r2SCAN predicts that TaNbCo2Si2 (P-4m2, no. 115) (-0.75% (001) biaxial strain) has a low-frequency dielectric constant of 29.3.
Hartree-Fock gives LiAgGa2Te4 (I-4) a calculated minimum direct band gap of 7.431 eV.